Calculations on bis(ethylcyclopentadienyl)ruthenium adsorbed on clean distorted cubic-phase TaN(100) (slab cell with a surface area of 1.54 nm²) with r2SCAN+rVV10 (remark: a structure isn't fully relaxed; the ideal slab's distortion is peculiar to this cell) yield a d_min(H_molecule–Ta_surface) of 2.38 Å and a q_Bader of the adsorbed molecule of -0.04 e.